First-principles data

Task: estimate the vdW-DF-cx result for TiHf2NbO8 (P2, no. 3) (-1.5% uniaxial strain along [010]).
Answer: largest on-site spin moment 0.404 μB

Q: What does GW (G0W0@PBE) give for cubic perovskite yttrium monoaluminate?
A: The calculated bandgap energy is 4.58 eV.